DFT results

r²SCAN run on yttrium hafnate (Y2Hf2O7) (C2/m, No. 12), (010)-oriented surface, 4.7 Å film finished: surface energy per unit area = 1.4 J/m2
GGA-PBEsol run on MoAs2 (I4/mmm), (100) surface, 8.4 Å film finished: surface energy per unit area = 1.1 J/m2
GGA-PBEsol run on La3ScO6 (R3) finished: mass density = 6.031 g/cm3, mean distance to the closest neighbouring atom = 2.206 angstrom, lattice parameter along the a axis = 5.977 angstrom, c-axis length = 14.89 angstrom, average nearest-neighbor distance around La (CN = 6) = 2.427 angstrom
optB88-vdW run on ordered PtSe1.75Te0.25 (Cm, No. 8), two-dimensional structure, 1 layer (remark: doubtful: it includes the strain energy of another functional's geometry) finished: ΔHf = -0.3 eV/atom
LDA run on ordered Ba0.5Ca0.5AlGa3 (C222, No. 21) finished: DOS near EF (about ±0.4 eV) = 0.287 states/eV per atom
GGA-PBE run on Ga4P3As (Amm2), neutral P vacancy (site 2 of 2), 32-atom cell, from the pure elements finished: defect formation energy = 3.3 eV
MACE-MPA-0 (machine-learned potential) run on NbSnSe2S2 (P2/m) (remark: doubtful: it includes the strain energy of another functional's geometry) finished: ΔHf = -0.6 eV/atom
LDA run on bcc chromium metal, (001)-oriented surface, 12.7 Å film (remark: doubtful: it includes the strain energy of another functional's geometry) finished: surface energy per unit area = 4.1 J/m2 [observed: Cr (bcc, Im-3m): mean surface energy 2.32 J/m² (value for 0 K)]